Calculated properties

| Compound | Method | Result | observed |
|---|---|---|---|
| D022 Al$_{3}$Ta | r2SCAN+D3 | a-axis lattice constant 3.817 Å; c-axis lattice parameter 8.460 Å | a = 3.84, c = 8.56 Å (DO22) |
| cubic GaN | BLYP | a-axis lattice constant 4.596 Å | a = 4.5 Å (cubic) |